First-principles data

Calculations on ScUCu4Si4 (Imma) with DFT (PBEsol) yield an average distance from Sc to its 16 nearest neighbors of 3.055 angstrom.